When cubic LiCu$_{3}$Ti$_{4}$O$_{12}$ (space group Im$\bar{3}$) is calculated with DFT-r2SCAN, the formation enthalpy is -2.36 eV/atom.

We ran DFT-HSE06 on trigonal Mg$_{3}$Si$_{2}$S$_{6}$ (space group P$\bar{3}$1c) and found that its formation enthalpy is -1.18 eV/atom.